At the optB88-vdW level, the point defect S_Se^0 (site 5 of 5) in TaSn2SSe5 (P3m1) (36-atom cell, from the pure elements) shows a formation energy of -0.53 eV.
According to r2SCAN meta-GGA, the point defect V_Ta^0 (8-fold site) in Ta3W2 (I4/mmm) (25-atom cell, W-rich) has a formation energy of 5.13 eV.
At the HSE06 hybrid DFT level, a neutral Ge vacancy in Sr2GeTe4 (Ama2) (28-atom cell, from the pure elements) shows a formation energy of 2.12 eV.
At the PET-OMat-S (machine-learned potential) level, the point defect Pt_Rh^0 (4-fold site) in La2Rh3PtP4 (C222) (30-atom cell, from the pure elements) shows a formation energy of 0.08 eV.
At the r2SCAN meta-GGA level, the point defect Ti_Au^0 in Ti3AuC (Cmcm) (30-atom cell, from the pure elements) shows a formation energy of 1.84 eV.
At the DFT (PBEsol) level, the point defect Sn_i^0 in Pb2SnS2Se (P1) (36-atom cell, from the pure elements) shows a formation energy of 2.03 eV.
According to HSE06 hybrid DFT, the point defect V_Ga^0 (9-fold site) in SrPt6Ga4 (P-6m2) (33-atom cell, from the pure elements) (remark: doubtful: it includes the strain energy of another functional's geometry) has a formation energy of 2.09 eV.
According to r2SCAN meta-GGA, a neutral Ni-on-Ge antisite (6-fold site) in Y3Ni7Ge4 (C2/m) (28-atom cell, from the pure elements) has a formation energy of 1.35 eV.